Simulation summary

Calculations on an In atom (bonded to 6 O; 3.19 Å from the defect) at an O vacancy holding one H (charge +1; as H on metal; the missing O was bonded to 1 In and 2 Ga; nearest metals Ga at 1.9 Å, In at 2.3 Å, Ga at 2.5 Å, Ga at 2.8 Å and Ga at 3.5 Å) in amorphous In-Ga oxide (In:Ga = 1:2) with HSE06 on r2SCAN geometries (remark: such values missed their lab check, which had only other elements; a learned potential made the glass) yield a ¹¹⁵In nuclear quadrupole coupling constant (C_Q) of -239 MHz.
With r2SCAN meta-GGA, we obtain for an In atom (bonded to 6 O at 2.15 to 2.36 Å) in In-Ga-Zn oxide (amorphous, 3:2:1 metal atomic ratio) (melt-quench model no. 8, without defects) (remark: such values missed their lab check, which had only other elements; a learned potential made the glass) a ¹¹⁵In nuclear quadrupole coupling constant (C_Q) of -243 MHz and a quadrupolar asymmetry parameter ηQ of 0.65.
With r2SCAN meta-GGA, we obtain for an In atom (bonded to 7 O; to 6 O without the defect; 2.70 Å from the defect) at interstitial H (charge +1; as a hydroxyl; nearest metals In at 2.7 Å, In at 2.7 Å, In at 2.8 Å, In at 2.9 Å and In at 3.0 Å) in amorphous InGaO_x (In/Ga = 3/1) (remark: such values missed their lab check, which had only other elements; a learned potential made the glass; includes a lasting rearrangement of the glass; the sign means little, as η is near 1) a ¹¹⁵In nuclear quadrupole coupling constant (C_Q) of 215 MHz and a quadrupolar asymmetry parameter ηQ of 0.99.
With LAK on r2SCAN geometries, we obtain for an In atom (bonded to 6 O; 2.03 Å from the defect) at an O vacancy with one H 6.0 Å away (charge -1; as H on metal; the missing O was bonded to 1 In and 2 Ga; the metals nearest to the vacant site are In at 2.0 Å, Zn at 2.3 Å, Ga at 2.5 Å, Ga at 3.0 Å and In at 3.1 Å) in In-Ga-Zn oxide (amorphous, 2:3:1 metal atomic ratio) (remark: such values missed their lab check, which had only other elements; a learned potential made the glass; it may ionize in a larger cell; metals trap two of the electrons, and in HSE06 such forms are almost never as stable as charge +1) a ¹¹⁵In nuclear quadrupole coupling constant (C_Q) of -210 MHz.
With HSE06 on r2SCAN geometries, we obtain for an In atom (bonded to 5 O; 3.40 Å from the defect) at interstitial H (charge +1; as a hydroxyl; nearest metals In at 2.7 Å, In at 2.8 Å, Zn at 2.8 Å, In at 2.9 Å and In at 3.1 Å) in amorphous InZnO_x (In/Zn = 2/1) (remark: such values missed their lab check, which had only other elements; a learned potential made the glass) a ¹¹⁵In nuclear quadrupole coupling constant (C_Q) of 293 MHz.
Calculations on an In atom (bonded to 6 O; 2.32 Å from the defect) at an O vacancy holding one H (charge +1; as H on metal; the missing O was bonded to 3 In; nearest metals In at 2.0 Å, In at 2.1 Å, In at 2.3 Å, Zn at 2.8 Å and Ga at 3.3 Å) in amorphous In-Ga-Zn oxide (In:Ga:Zn = 3:1:1) with r2SCAN meta-GGA (remark: such values missed their lab check, which had only other elements; a learned potential made the glass; includes a lasting rearrangement of the glass) yield a ¹¹⁵In nuclear quadrupole coupling constant (C_Q) of -206 MHz and a quadrupolar asymmetry parameter ηQ of 0.58.
With LAK on r2SCAN geometries, we obtain for an In atom (bonded to 6 O; 3.70 Å from the defect) at interstitial H (charge +1; as a hydroxyl; nearest metals In at 2.6 Å, In at 2.7 Å, In at 2.7 Å, In at 2.9 Å and In at 2.9 Å) in a-In2O3 (remark: such values missed their lab check, which had only other elements; a learned potential made the glass; the sign means little, as η is near 1) a ¹¹⁵In nuclear quadrupole coupling constant (C_Q) of 119 MHz.
Calculations on an In atom (bonded to 7 O at 2.10 to 2.43 Å) in amorphous InGaO_x (In/Ga = 2/1) (melt-quench model no. 4, without defects) with HSE06 on r2SCAN geometries (remark: such values missed their lab check, which had only other elements; a learned potential made the glass; the sign means little, as η is near 1) yield a ¹¹⁵In nuclear quadrupole coupling constant (C_Q) of -236 MHz.